First-principles data

lithium aluminum hydride (I41/a), (001)-oriented surface, 7.8 Å slab by rev-vdW-DF2 → ionization potential 6.82 eV
BCaN3Sr2 (P4/mmm), (110)-oriented surface, 13.0 Å slab by HSE06 → ionization potential 2.92 eV
H3NaO3Zn (P42bc), (110)-oriented surface, 7.6 Å slab by PBEsol → ionization potential 6.20 eV
Ga2In2SSe3 (Pm), isolated sheet, thickness of 2 layers by LDA (remark: doubtful) → ionization potential 5.98 eV
FH4K5 (Immm), (100)-oriented surface, 3.9 Å slab by r2SCAN → ionization potential 3.66 eV
N2O6Pd, neutral vacant N site (Vac_N) in a sheet, 36 atoms/cell by HISS (remark: doubtful) → ionization potential 9.26 eV
Br2Cl4Cs2Sn (I4/mmm), (100)-oriented surface, 11.3 Å slab by LDA → ionization potential 6.88 eV
BeTe3Zn2, slab model of the (100) surface, film thickness ~8 Å, {110}-oriented with respect to the parent cubic axes, S in place of the outermost Te by HISS → ionization potential 6.17 eV
thallium triiodide (Pnma), (001)-oriented surface, 4.8 Å slab by r2SCAN → ionization potential 6.33 eV
ScGeTaO6 (P42nm), (100) surface, 7.0 Å film by PBEsol → ionization potential 7.60 eV
CsNdS2 (R-3m), (11-20)-oriented surface, 6.3 Å slab by PBEsol → ionization potential 3.24 eV
TlCuS (P4/nmm), sheet, 1 layer by HSE06 → ionization potential 3.62 eV
half-Heusler AsIrZr (F-43m), (110)-oriented surface, 17.2 Å slab by HSE12s → ionization potential 4.03 eV
F6RaRh (R-3m), (11-20)-oriented surface, 7.6 Å slab by HSE06 → ionization potential 8.71 eV
barium titanate (C2/c), (010)-oriented surface, 10.8 Å slab by HISS+SOC → ionization potential 7.15 eV
F2HTl (I4/mcm), (100)-oriented surface, 5.9 Å slab by PBEsol → ionization potential 7.05 eV
ScVO4 (P2/c), (010) surface, 15.6 Å film by MS1 → ionization potential 7.79 eV
Hg3Zn2Te5 (R3m), (11-20) surface, 6.7 Å film by HISS → ionization potential 5.72 eV
GaLa2N3 (C2/c), (001)-oriented surface, 5.9 Å slab by LDA → ionization potential 4.10 eV
ordered In0.8Ga0.2P (I-4), (100)-oriented surface, 18.3 Å slab by r2SCAN → ionization potential 4.81 eV
BrCs2I3Pb (Immm), (100)-oriented surface, 8.8 Å slab by HSE06 → ionization potential 5.50 eV
ordered GaTe0.5S0.5, isolated sheet by HSEsol (remark: doubtful) → ionization potential 5.32 eV
As2S2Se, Zn replacing As (Zn_As) (site 2 of 2) in a sheet, sublattice concentration 1/8 by WC (remark: doubtful) → ionization potential 5.47 eV
Al3BNP3 (Cm), (010)-oriented surface, 8.7 Å slab by HSE06 → ionization potential 5.65 eV
Br2CaH2O2Pb (Cm), (010)-oriented surface, 5.8 Å slab by HSE06 → ionization potential 7.10 eV
scandium antimonide (P63/mmc), (11-20)-oriented surface, 6.1 Å slab by mBEEF → ionization potential 4.44 eV
potassium permanganate, slab model of the (001) surface, ~11 Å thick by PBEsol+U → ionization potential 7.36 eV
ORbTl (C2/m), (110)-oriented surface, 10.6 Å slab by HSE06 → ionization potential 3.23 eV
ordered Ga0.5Al0.5Sb (Pmn21), (100)-oriented surface, 13.0 Å slab by HSE06 → ionization potential 5.12 eV
Cl3HMn (P-1), isolated sheet, thickness of 2 layers by r2SCAN (remark: not the ground state) → ionization potential 6.53 eV
gamma′-gallium selenide, isolated sheet, 1L by rev-vdW-DF2 → ionization potential 5.99 eV [measured: GaSe (phase not stated): ionisation energy 5.4 eV]
CsAsH (C2/m), (010) surface, 8.5 Å film by HSEsol → ionization potential 2.88 eV